{"formula": "PbCdMg2F8", "sg": "I4/mmm", "xc": "DFT (r2SCAN)", "remark": "doubtful: it includes the strain energy of another functional's geometry", "alloy formation enthalpy from the P4/mmm parent compounds MgCdF4 and MgPbF4 [meV atom⁻¹]": 15.70}